monoclinic SnPtCa2O6 in P21/c, substitutional vanadium on the Sn site by r2SCAN with HSE06 band edges -> (+/0) level relative to the valence band maximum 1.38 eV, (+/0) level's depth below the conduction band minimum 1.37 eV, (0/−) level relative to the valence band maximum 2.10 eV, (0/−) level's depth below the conduction band minimum 0.65 eV
ZnSnSb1.5P0.5 in I-42d, random alloy by r2SCAN+rVV10 -> mean separation between nearest-neighbor zinc and antimony atoms 2.63 Å, mean separation between nearest-neighbor zinc and phosphorus atoms 2.40 Å, mean separation between nearest-neighbor tin and antimony atoms 2.81 Å, mean separation between nearest-neighbor tin and phosphorus atoms 2.58 Å
Rh0.083Ga1.917Se3 in Cc, random mixed crystal by r2SCAN -> mean separation between nearest-neighbor gallium and selenium atoms 2.43 Å, mean separation between nearest-neighbor rhodium and selenium atoms 2.43 Å
monoclinic WCaSr2O6, substitutional Li on the Sr site (LiSr), in the growth that favours it most by r2SCAN with HSE06 band edges -> E_form at the VBM (q = +1) 1.39 eV, E_form at the VBM (q = 0) 1.95 eV, E_form at the VBM (q = -1) 3.27 eV